DFT results

[r2SCAN molecular dynamics] uncovered W(100) substrate, recoil ejection of W from the surface, W PKA (outermost, 9 W–W bonds to the surface), E_PKA = 8.911 eV at 0° to the outward normal, 0.80 nm² cell, 0 K, 1 trajectory: force pulling the W back (at 17.16 fs) = 3.30 eV/Å, force pulling the W back (at 37.05 fs) = 3.41 eV/Å, force pulling the W back (at 60.09 fs) = 2.74 eV/Å, force pulling the W back (at 82.45 fs) = 2.21 eV/Å, force pulling the W back (at 114.15 fs) = 1.67 eV/Å, force pulling the W back (at 150.06 fs) = 1.25 eV/Å